compound; symmetry; theory; computed Eg [eV]
Rb2LiAsF6; No. 225; DD-r2SCANH; 8.28